According to DFT-r2SCAN, LuOF (Fddd) has a density of 9.27 g/cm³, an energy above competing phases of 52 meV/atom and a cohesive energy of 6.78 eV/atom.
According to DFT-r2SCAN, BaGdPt2 (Pmmn) has a density of 10.80 g/cm³, an energy above competing phases of 53 meV/atom, a cohesive energy of 5.39 eV/atom and a states at Fermi level of 0.48 per eV per atom.